| compound | symmetry | system | theory | remark | result |
|---|---|---|---|---|---|
| tetragonal CuBO₂ | No. 122 | evaluated at temperature T = 600 K | r2SCAN meta-GGA | - | lattice thermal conductivity (k_L) 3.1 W/mK; lattice thermal conductivity κ_l in the absence of isotopic disorder 3.1 W/mK; lattice thermal conductivity κ_L for 100 nm grains 3.0 W/mK; phonon thermal diffusivity 0.70 mm²/s; isochoric heat capacity per unit volume 4.45 MJ/(m³ K); heat-capacity-weighted relative anharmonic linewidth (% of phonon frequency) 7.9 |
| Fr2LiBiBr6 | Fm-3m | - | r2SCAN+rVV10 | without LO-TO splitting | ω_max(Γ) 202 cm^-1 |
| rhombohedral Ba₇Bi(BO₃)₆ | No. 148 | - | r2SCAN and HSE06 | - | total (electronic + ionic) dielectric constant 12.8 |
| tetragonal PdAlCrO₆ | No. 102 | evaluated at temperature T = 600 K | r2SCAN meta-GGA | - | lattice thermal conductivity (k_L) 12 W/mK; lattice thermal conductivity κ_l in the absence of isotopic disorder 12 W/mK; lattice thermal conductivity κ_L for 100 nm grains 7.9 W/mK; phonon thermal diffusivity 3.0 mm²/s; isochoric heat capacity per unit volume 3.91 MJ/(m³ K); heat-capacity-weighted relative anharmonic linewidth (% of phonon frequency) 1.9 |
| tetragonal CuAlSiSe₄ | No. 82 | free holes | r2SCAN + SOC | - | maximum power factor divided by relaxation time at room temperature 40 ×10¹⁰ W/(m K² s); maximum power factor divided by relaxation time at 600 K 44 ×10¹⁰ W/(m K² s); maximum power factor divided by relaxation time at 900 K 42 ×10¹⁰ W/(m K² s) |
| tetragonal SnSiSe₄ | No. 112 | free holes | HSE06 + SOC | - | Seebeck coefficient at 600 K and a carrier concentration of 1e+18 cm⁻³ 745 μV K⁻¹; Seebeck coefficient at 600 K and a carrier concentration of 1e+19 cm⁻³ 547 μV K⁻¹; Seebeck coefficient at 600 K and a carrier concentration of 1e+20 cm⁻³ 349 μV K⁻¹; Seebeck coefficient at 600 K and a carrier concentration of 1e+21 cm⁻³ 156 μV K⁻¹ |
| 2H-WTe2 | P63/mmc | electrons | HSE06 + SOC | - | maximum power factor divided by relaxation time at room temperature 28 ×10¹⁰ W/(m K² s); maximum power factor divided by relaxation time at 600 K 65 ×10¹⁰ W/(m K² s); maximum power factor divided by relaxation time at 900 K 90 ×10¹⁰ W/(m K² s) |
| α-SnO | - | free holes | HSE06 + SOC | - | Seebeck coefficient at 600 K and a carrier concentration of 1e+18 cm⁻³ -160 μV K⁻¹; Seebeck coefficient at 600 K and a carrier concentration of 1e+19 cm⁻³ 114 μV K⁻¹; Seebeck coefficient at 600 K and a carrier concentration of 1e+20 cm⁻³ 233 μV K⁻¹; Seebeck coefficient at 600 K and a carrier concentration of 1e+21 cm⁻³ 63 μV K⁻¹ |
| Ca3BiAs | Pmmn | holes | r2SCAN + SOC | The undoped crystal's own electrons and holes change the coefficient by 10 μV/K or more up to 10¹⁹ per cm³ at 900 K, and the second set's often at heavier doping and lower temperature too. Those values, of which some even have their sign reversed, hang on the gap, and on giving electrons and holes the same relaxation time. r2SCAN usually makes a gap too narrow. HSE06 gives these bands a gap of 0.90 eV | Seebeck coefficient at room temperature and a carrier concentration of 1e+18 cm⁻³ 496 μV K⁻¹; Seebeck coefficient at room temperature and a carrier concentration of 1e+19 cm⁻³ 300 μV K⁻¹; Seebeck coefficient at room temperature and a carrier concentration of 1e+20 cm⁻³ 118 μV K⁻¹; Seebeck coefficient at room temperature and a carrier concentration of 1e+21 cm⁻³ 32 μV K⁻¹ |
| triclinic ZnAl₂Te₂Se₂ | No. 1 | - | r2SCAN+rVV10 and r2SCAN | signs depend on the cell's orientation | piezoelectric modulus e11 -0.03 C/m2; piezoelectric modulus e12 -0.03 C/m2; piezoelectric modulus e13 -0.04 C/m2; piezoelectric modulus e14 0.07 C/m2; piezoelectric modulus e15 -0.02 C/m2; piezoelectric modulus e16 0.00 C/m2 |
| monoclinic AgSnVO₅ | No. 15 | - | r2SCAN + SOC | The undoped crystal's own electrons and holes change the coefficient by 10 μV/K or more up to 10¹⁸ per cm³ at 900 K, and the second set's often at heavier doping and lower temperature too. Those values hang on the gap, and on giving electrons and holes the same relaxation time. r2SCAN usually makes a gap too narrow. HSE06 gives these bands a gap of 2.76 eV; The holes are so heavy that they may hop rather than move in bands, which the calculation assumes | electrical conductivity per relaxation time σ/τ of the undoped material in its most conductive direction at 900 K 0.00088 ×10¹⁸ per Ω m s; σ_2/τ (undoped, 900 K) 0.00087 ×10¹⁸ per Ω m s; undoped conductivity-to-relaxation-time ratio in the third most conductive principal direction at 900 K 0.00052 ×10¹⁸ per Ω m s |
| monoclinic PdSiSe₃ | No. 12 | - | r2SCAN+rVV10 | - | one-dimensional rms displacement of Pd atoms at 0 K 0.040 Å; one-dimensional rms displacement of Si atoms at 0 K 0.050 Å; one-dimensional rms displacement of Se atoms at 0 K 0.044 Å |
| rhombohedral BaGa₂Sb₂O₇ | No. 155 | - | r2SCAN meta-GGA | - | avg. on-site spring constant k of Ba 76 N/m; avg. on-site spring constant k of Ga 386 N/m; avg. on-site spring constant k of Sb 373 N/m; avg. on-site spring constant k of O 227 N/m |
| tetragonal Zr₂FePtSb₂ | No. 122 | free holes | r2SCAN + SOC | The undoped crystal's own electrons and holes change the coefficient by 10 μV/K or more up to 10¹⁸ per cm³ at 900 K, and the second set's often at heavier doping and lower temperature too. Those values hang on the gap, and on giving electrons and holes the same relaxation time. HSE06 gives these bands a gap of 1.54 eV | Seebeck coefficient at 900 K and a carrier concentration of 1e+18 cm⁻³ 504 μV K⁻¹; Seebeck coefficient at 900 K and a carrier concentration of 1e+19 cm⁻³ 619 μV K⁻¹; Seebeck coefficient at 900 K and a carrier concentration of 1e+20 cm⁻³ 427 μV K⁻¹; Seebeck coefficient at 900 K and a carrier concentration of 1e+21 cm⁻³ 232 μV K⁻¹ |
| triclinic GaAl₃O₆ | No. 2 | - | r2SCAN meta-GGA | - | energy above the convex hull 12 meV/atom; atomisation energy per atom 6.06 eV per atom; theoretical density 4.27 g/cc |
| orthorhombic Na₂Ca₂(CO₃)₃ | No. 38 | - | r2SCAN meta-GGA | - | maximum phonon frequency 1598 cm^-1; maximum longitudinal phonon frequency at the Gamma point 1598 cm^-1; arithmetic mean of the phonon frequencies 521 cm^-1; Debye temperature from the mean phonon frequency 999 K; maximum phonon gap width Δω_max 305 cm^-1; E_ZPE 96.8 meV/atom |